First-principles data

## amorphous In-Ga-Zn oxide (In:Ga:Zn = 1:3:6), In atom (bonded to 6 O; 2.98 Å from the defect) at interstitial H (charge -1; as a hydroxyl; nearest metals Ga at 2.5 Å, Zn at 2.5 Å, In at 3.0 Å, In at 3.0 Å and Ga at 3.0 Å)
HSE06 on r2SCAN geometries results
remark: such values missed their lab check, which had only other elements; a learned potential made the glass; it may ionize in a larger cell; metals trap two of the electrons, and in HSE06 such forms are almost never as stable as charge +1
¹¹⁵In C_Q: 162 MHz

## amorphous In-Ga-Zn-O (In:Ga:Zn = 10:1:1), In atom (bonded to 5 O; 3.35 Å from the defect) at an O vacancy holding two H (charge +2; as one H on metal and a hydroxyl; the missing O was bonded to 2 Ga and 1 Zn; nearest metals Ga at 1.8 Å, Zn at 1.9 Å, Ga at 2.8 Å, Ga at 3.2 Å and In at 3.5 Å)
r²SCAN results
remark: such values missed their lab check, which had only other elements; a learned potential made the glass
¹¹⁵In C_Q: 257 MHz
EFG tensor asymmetry: 0.55

## amorphous In-Ga-Zn-O (In:Ga:Zn = 2:1:3), In atom (bonded to 6 O at 2.11 to 2.31 Å), defect-free, quenched sample 4
r²SCAN results
remark: such values missed their lab check, which had only other elements; a learned potential made the glass
¹¹⁵In C_Q: 210 MHz
EFG tensor asymmetry: 0.43

## amorphous ternary oxide containing indium and zinc in a mole ratio of 5 to 1, In atom (bonded to 5 O; to 6 O without the defect; 2.39 Å from the defect) at an O vacancy with one H 3.4 Å away (charge -1; as H on metal; the missing O was bonded to 3 In and 1 Zn; the metals nearest to the vacant site are In at 1.7 Å, In at 2.0 Å, In at 2.4 Å, In at 2.5 Å and Zn at 3.7 Å)
HSE06 on r2SCAN geometries results
remark: such values missed their lab check, which had only other elements; a learned potential made the glass; the structure isn't a minimum in HSE06; it may ionize in a larger cell; metals trap two of the electrons, and in HSE06 such forms are almost never as stable as charge +1
¹¹⁵In C_Q: 333 MHz

## amorphous In-Ga-Zn-O (In:Ga:Zn = 2:3:1), In atom (bonded to 6 O at 2.09 to 2.32 Å), defect-free, quenched sample 3
r²SCAN results
remark: such values missed their lab check, which had only other elements; a learned potential made the glass
¹¹⁵In C_Q: 187 MHz
EFG tensor asymmetry: 0.19

## amorphous In-Ga-Zn oxide (In:Ga:Zn = 1:4:1), In atom (bonded to 4 O; 3.34 Å from the defect) at an O vacancy (charge 0; the missing O was bonded to 3 Ga; nearest metals Ga at 2.2 Å, Ga at 2.3 Å, Ga at 2.3 Å, Zn at 2.8 Å and Ga at 3.1 Å)
HSE06 on r2SCAN geometries results
remark: such values missed their lab check, which had only other elements; a learned potential made the glass; includes a lasting rearrangement of the glass
¹¹⁵In C_Q: -143 MHz

## amorphous In-Ga-Zn-O (In:Ga:Zn = 3:1:1), In atom (bonded to 4 O; to 5 O without the defect; 2.58 Å from the defect) at an O vacancy (charge +2; the missing O was bonded to 4 In; nearest metals In at 2.2 Å, In at 2.6 Å, In at 2.7 Å, In at 3.1 Å and In at 3.6 Å)
HSE06 on r2SCAN geometries results
remark: such values missed their lab check, which had only other elements; a learned potential made the glass
¹¹⁵In C_Q: 304 MHz

## amorphous ternary oxide containing indium and zinc in a mole ratio of 1 to 3, In atom (bonded to 5 O at 2.04 to 2.21 Å), defect-free, quenched sample 5
HSE06 on r2SCAN geometries results
remark: such values missed their lab check, which had only other elements; a learned potential made the glass; the sign means little, as η is near 1
¹¹⁵In C_Q: 311 MHz

## amorphous In2O3, In atom (bonded to 5 O at 2.06 to 2.36 Å), defect-free, quenched sample 6
HSE06 on r2SCAN geometries results
remark: such values missed their lab check, which had only other elements; a learned potential made the glass
¹¹⁵In C_Q: -320 MHz

## amorphous In-Zn oxide (In:Zn = 2:1), In atom (bonded to 5 O; 3.95 Å from the defect) at interstitial H (charge -1; as H on metal; nearest metals Zn at 1.6 Å, Zn at 1.8 Å, Zn at 2.9 Å, In at 2.9 Å and In at 3.1 Å)
LAK on r2SCAN geometries results
remark: such values missed their lab check, which had only other elements; a learned potential made the glass; usually not the lowest form at this charge
¹¹⁵In C_Q: 432 MHz

## amorphous In-Ga-Zn-O (In:Ga:Zn = 2:1:2), In atom (bonded to 5 O at 2.09 to 2.23 Å), defect-free, quenched sample 6
r²SCAN results
remark: such values missed their lab check, which had only other elements; a learned potential made the glass
¹¹⁵In C_Q: 79 MHz
EFG tensor asymmetry: 0.29

## amorphous In-Ga oxide (In:Ga = 1:1), In atom (bonded to 5 O at 2.04 to 2.25 Å), defect-free, quenched sample 8
r²SCAN results
remark: such values missed their lab check, which had only other elements; a learned potential made the glass
¹¹⁵In C_Q: 374 MHz
EFG tensor asymmetry: 0.41